DFT results

Crystal & System & Functional & Remark & Result \\
\hline
α-cristobalite SiO2(101) with 4.9 single silanols per nm² & reaction O-SiHCl2* + H2 → O-SiH2Cl* + HCl (co-reactant's ligand exchange; following O-H* + SiHCl3 → O-SiHCl2* + HCl; the grafted Si is bonded to one O of the surface), 1.63 nm² cell & r²SCAN+rVV10 & - & vacuum-referenced highest occupied level of the reacted slab once any volatile product has desorbed -7.75 eV; vacuum-aligned lowest empty level of the slab after reaction and purge of any gaseous product -1.41 eV; change in slab dipole per cell along the outward normal from before to after the step, once any volatile product has left 0.01 e Å \\
pristine (11-20) facet of AlN & reaction SiH2Cl2(g) → SiH2Cl* + Cl* (dissociative adsorption; SiH2Cl goes to the N atom and Cl to the Al atom) at two bonded surface atoms (bare Al and bare N), 1.07 nm² cell & r²SCAN+rVV10 & its k-points omit Γ, so the gap may be too wide & energy of the slab's highest occupied state with respect to vacuum prior to reaction -6.06 eV; slab LUMO energy relative to vacuum before the reaction step -2.03 eV \\
(110) surface of germanium with every outermost atom terminated by a single hydrogen atom & etch step (*Ge)(*GeH)2GeF + HF(g) + HF(g) → (*GeH)2GeF2 + *GeH + HF(g) (HF breaking the Ge-Ge back bond, with a second HF as the proton's relay), 1.36 nm² cell & r²SCAN+rVV10 & its k-points omit Γ, so the gap may be too wide & energy of the highest occupied state of the initial slab, referenced to vacuum -5.18 eV; lowest unoccupied level of the slab relative to the vacuum level before reaction -3.05 eV; E$_{HOMO}$ of the reacted slab (E$_{vac}$ = 0, any gas product removed) -5.57 eV; lowest unoccupied eigenvalue of the reacted slab, referenced to the vacuum level, with no gas-phase products present -3.43 eV \\
Si0.5Ge0.5(100)-(2×1), with one H on each dimer atom & etch step (*Si)Ge(OH)3 + H2O(g) → *SiH + Ge(OH)4(g) (H2O breaking the last Ge-Si back bond; once the site has reacted with 2 H2O), at the Ge that starts bonded to O at 1.78, O at 1.79, O at 1.80 and Si at 2.39 Å, whose 2.39 Å bond breaks, 1.22 nm² cell & r²SCAN+rVV10 & its k-points omit Γ, so the gap may be too wide; may include the relief of strain in an etched pit; one random arrangement of the alloy & E$_{HOMO}$ of the reacted slab (E$_{vac}$ = 0, any gas product removed) -5.09 eV \\
β-Si3N4(0001) with 6.0 NH2 and 6.0 NH per nm² & reaction NH2* + H2O2 → OOH* + NH3 (surface group's replacement), 1.50 nm² cell & r²SCAN+rVV10 & - & energy of the slab's highest occupied state with respect to vacuum prior to reaction -4.24 eV; slab LUMO energy relative to vacuum before the reaction step -0.54 eV; vacuum-referenced highest occupied level of the reacted slab once any volatile product has desorbed -4.27 eV; vacuum-aligned lowest empty level of the slab after reaction and purge of any gaseous product -0.95 eV \\